[PBE0-D3(BJ)//ωB97X-D3(BJ)] dissociation of gaseous Re(OH) into Re and OH (remark: not checked against measurements; includes a large, rough spin-orbit shift): 0 K bond dissociation energy = 3.60 eV
[B2GP-PLYP-D3(BJ)//ωB97X-D3(BJ)] removal of OH from gaseous SnO(OH) to leave SnO (remark: not checked against measurements): 0 K bond dissociation energy = 1.67 eV
[r2SCAN-D4//ωB97X-D3(BJ)] the gas-phase dissociation SiHFBr → SiHBr + F (remark: not checked against measurements): 0 K bond dissociation energy = 5.35 eV
[r2SCAN-D4//ωB97X-D3(BJ)] removal of CO from gaseous ZrCl4(CO) to leave ZrCl4 (remark: not checked against measurements): 0 K bond dissociation energy = 0.27 eV